Simulation summary

According to PET-OMAD-S (machine-learned potential), BaW7O9 (P4/mmm) has a Hill-averaged shear modulus GH of 108.2 GPa, an E_VRH of 283.2 GPa, an elastic stiffness coefficient c11 of 538.0 GPa, an elastic stiffness coefficient c12 of 140.9 GPa, an elastic stiffness coefficient c13 of 128.0 GPa and an elastic stiffness coefficient c33 of 386.3 GPa.